DFT results

WAg5 [R32, no. 155] was studied in vdW-DF-cx (remark: doubtful: the cells may be in different spin or electronic states, so their differences needn't come from the stated change), where its DOS within ~0.2 eV of EF equals 0.996 states/eV per atom. BaScB2O6 [R-3, no. 148] was studied in SevenNet-0 (machine-learned potential), where its elastic modulus C44 equals 19.20 GPa, its Poisson's ratio from the Hill-averaged bulk and shear moduli equals 0.338, its longitudinal wave velocity of the polycrystalline aggregate equals 5.293 km/s, its S-wave velocity of the polycrystalline material equals 2.619 km/s and its elastic Debye temperature θD equals 366.4 K. Within rVV10, LaAgIn3 [I4mm, no. 107] (remark: doubtful: it includes the strain energy of another functional's geometry) is found to have an E_f of -0.31 eV per atom. ThCdNAs [R-3m, no. 166] (uniaxially strained by +1.5% along [11-20]) was studied in PBEsol, where its lowest Γ-point phonon frequency excluding acoustic modes (imaginary reported as negative) equals 60.61 cm^-1. Ag5PdSn2 [I4/mmm, no. 139] was studied in optB88-vdW (remark: doubtful: it includes the strain energy of another functional's geometry), where its formation energy referenced to the Pm-3m phases of Pd3Sn and Ag3Sn equals 5.672 meV atom⁻¹. Within r2SCAN, NaAlI4 [I-4, no. 82] (remark: without LO-TO splitting) is found to have a highest phonon wavenumber at q = 0 (without LO–TO splitting) of 335 cm^-1. Within HSE06, In2ZnGeN4 [I-4, no. 82] is found to have an E_f of -0.05 eV per atom. ZrTiV2O8 [P1] was studied in HISS, where its net magnetization equals 0.17 μ_B/atom. Within HSE06, ZnS [P3m1, no. 156] (+1.8% [0001]/[1-100] shear strain) is found to have a calculated band-gap energy of 3.39 eV. Experimentally, unstrained ZnS (phase not stated) has a band gap of 3.6 eV (bulk). Within HSEsol, Ba2AlTaO6 [Fm-3m, no. 225] is found to have a me* of 0.78 m_e. Within PBEsol, HfNb2TaC4 [P2/m, no. 10] is found to have a V/N of 11.3 Å3/atom. Within r2SCAN, GaAlSb2 [R3m, no. 160] (remark: without LO-TO splitting) is found to have a highest phonon wavenumber at q = 0 (without LO–TO splitting) of 322 cm^-1. Within HSE06, Ag2Cu3Al2 [C2/m, no. 12] is found to have a calculated band-gap energy of 0.00 eV. Within HSE06, MoSi5C6 [P3m1, no. 156] is found to have an E_f of -0.08 eV per atom. Within v2-sregTM, Sr2Fe2OS2Cl2 [I4/mmm, no. 139] (uniaxially strained by -2% along [001]) is found to have a net magnetization of 0.87 μ_B/atom. Within LDA+SOC, Sn3Bi2Se6 [P-31m, no. 162] (remark: doubtful: it includes the strain energy of another functional's geometry) is found to have an E_f of -0.30 eV per atom.